Computed values

Task: estimate the SevenNet-l3i5 (machine-learned potential) result for B2 AlNi (space group Pm-3m) (remark: without LO-TO splitting).
Answer: highest phonon wavenumber at q = 0 (without LO–TO splitting) 275 1/cm

Q: What does GFN1-xTB (tight binding) give for SiGe (space group P3m1) (+1% uniaxial strain along [0001])?
A: The strain energy per atom is 0.881 meV per atom and the σ<sub>uniaxial</sub> (tensile > 0) is 1.219 GPa.